Calculated properties

## Bi<sub>2</sub>FeRuO<sub>6</sub> (space group R3)
DFT-PBEsol results
remark: doubtful: the cell and its end members may not have kept one structure
energy of mixing ΔE<sub>mix</sub> (reference states: BiRuO<sub>3</sub> and BiFeO<sub>3</sub>, both in space group R3c): -2.210 meV atom⁻¹